| Formula | System | Theory | d(Cl_ads–Co_surf), shortest [angstrom] | Maximum Co–N bond distance in the adsorbate [angstrom] | Maximum C–N bond distance in the adsorbate [angstrom] | C-C bond length of the adsorbed species [angstrom] | Maximum Co–Cl bond distance in the adsorbate [angstrom] |
|---|---|---|---|---|---|---|---|
| Co(tmeda)Cl2 adsorbed on Co/Si-terminated CoSi(100) precovered with 6.4 Cl per nm² | 1.56 nm² cell, tmeda: tetramethylethylenediamine | rev-vdW-DF2 | 2.24 | 2.13 | 1.49 | 1.52 | 2.26 |